{"compound": "Mn6Ge2P", "space_group": "P-62m, #189", "method": "DFT (LDA)", "remark": "doubtful: the result may owe much to the strain of another method's geometry", "net spin moment [μ_B/atom]": 1.81}
{"compound": "Cu6Sr2As5(101)", "space_group": "I4/mmm, #139", "system": "film 8.2 angstroms in thickness", "method": "DFT-PBEsol", "remark": "doubtful: the cells may differ in a second way, such as a distortion that only some of them made, so their differences needn't come from the stated change", "E_surf [J m⁻²]": 0.73}
{"compound": "Zn2MgS2Te(010)", "space_group": "Imm2, #44", "system": "film 10.2 angstroms in thickness", "method": "MS0", "remark": "doubtful: it includes the strain energy of another functional's geometry", "E_surf [J m⁻²]": 0.44}
{"compound": "MnPd2Ga", "space_group": "I4/mmm", "system": "(100) surface, 7.9 Å film", "method": "DFT-PBEsol", "net spin moment [μ_B/atom]": 1.08}
{"compound": "ZnPd4Pt4", "space_group": "I4/mmm, #139", "method": "DFT-r2SCAN", "D(E) averaged from about 0.2 eV below to about 0.2 eV above EF [states/eV per atom]": 1.091}
{"compound": "ordered Hf0.5Zr0.5S2", "system": "neutral vacancy on the S sublattice (VS) (next to 1 Hf and 2 Zr) in a sheet, calculated in a cell of 24 atoms", "method": "DFT-r2SCAN", "vertical height h between the lowest and highest atoms [Å]": 3.134, "average outward movement of the atoms coordinating the defect site [Å]": 0.389, "maximum change in position of a host atom [Å]": 0.394}
{"compound": "Zr3Ti2S10", "space_group": "C2/m", "method": "r2SCAN+D3(BJ)", "remark": "without LO-TO splitting", "top zone-centre optical mode [cm⁻¹]": 374}
{"compound": "SnPd2Sr5", "space_group": "Fmmm, #69", "system": "neutral Sn interstitial (Sn_i), 32 atoms per supercell, pure elements as reference", "method": "rev-vdW-DF2", "remark": "doubtful: it includes the strain energy of another functional's geometry", "defect formation energy [eV]": 0.02}
{"compound": "In6Zr5Mg", "space_group": "P-1, #2", "system": "Ti atom occupying a Zr lattice site (TiZr) (next to 8 In, 1 Mg and 3 Zr), 1 out of 10", "method": "DFT-r2SCAN", "lattice parameter a [Å]": 5.439, "lattice constant b [Å]": 6.247, "lattice parameter c [Å]": 8.241, "doped-site bond distance d_avg, averaged over the 12 nearest neighbours [Å]": 3.093, "change in average atomic volume [%]": -1.103}
{"compound": "Mn3Cu9La2As7", "space_group": "P-6, #174", "system": "Gd atom occupying a La lattice site (GdLa) (18-fold site), 1 out of 4", "method": "DFT-PBEsol", "remark": "not the ground state", "lattice parameter a [Å]": 9.700, "lattice parameter c [Å]": 3.961, "doped-site bond distance d_avg, averaged over the 18 nearest neighbours [Å]": 3.184, "change in average atomic volume [%]": -1.043}
{"compound": "Y3NiCu2Al3", "space_group": "P31m", "system": "neutral Al vacancy, 27-atom cell", "method": "DFT-HSE06", "D(E) averaged from about 0.4 eV below to about 0.4 eV above EF [states/eV per atom]": 0.544}
{"compound": "TaMnRuGa", "space_group": "F-43m", "system": "(110) surface, 8.5 Å film", "method": "DFT (LDA)", "remark": "doubtful: it includes the strain energy of another functional's geometry", "E_surf [J m⁻²]": 2.63}